harmonic transition-state theory on rev-vdW-DF2 run on CH3OH* + Cl* → CH3O* + HCl* on Mo(110) predosed to 8.9 Cl per nm², slab cell with a surface area of 1.12 nm² (remark: this method missed its lab check on clean surfaces' barriers; the saddle has no imaginary mode on a rigid slab) finished: log10 of the forward rate constant in s⁻¹ (200 °C, per site at unit coverages) = 3.2, log10 of the forward rate constant in s⁻¹ (300 °C, per site at unit coverages) = 4.3, log10 of the forward rate constant in s⁻¹ (400 °C, per site at unit coverages) = 5.0
harmonic transition-state theory on RPBE//rev-vdW-DF2 run on dissociation of adsorbed CHCHCCH(O)CH2CH2CC into adsorbed CHCHCCH(O)CH2CHCC and H on Rh(100) finished: log10 of the forward rate constant in s⁻¹ (200 °C) = 1.4, log10 of the forward rate constant in s⁻¹ (300 °C) = 3.5, log10 of the forward rate constant in s⁻¹ (400 °C) = 5.0, log10 of the backward rate constant in s⁻¹ (300 °C, per site at unit coverages) = 8.1
harmonic transition-state theory on rev-vdW-DF2 run on dissociation of Ir(CH2CHCH2)(CO)3* into Ir(CH2CHCH2)(CO)2* and CO* on the Ir(111) surface precovered with CO at 5.6 nm⁻², slab cell with a surface area of 1.61 nm² (remark: this method missed its lab check on clean surfaces' barriers; a bond is so stretched that an adsorbate may be little more than its pieces; a ligand is bound by another atom than usual; an adsorbed state may be short-lived; the barrier may be far too high, as the path may not begin at the reactant's lowest pose; may be too fast, as any rise to the separated fragments isn't counted) finished: log10 of the forward rate constant in s⁻¹ (200 °C) = 4.2, log10 of the forward rate constant in s⁻¹ (300 °C) = 5.8, log10 of the forward rate constant in s⁻¹ (400 °C) = 6.8
harmonic transition-state theory on RPBE//rev-vdW-DF2 run on N2H4* dissociation to 2 NH2* on the Ru(0001) surface covered with 5.9 C2H5 per nm², slab cell with a surface area of 1.02 nm² (remark: the reactant is unbound in this method, so this means little) finished: log10 of the forward rate constant in s⁻¹ (200 °C) = 10.0, log10 of the forward rate constant in s⁻¹ (300 °C) = 10.6, log10 of the forward rate constant in s⁻¹ (400 °C) = 11.0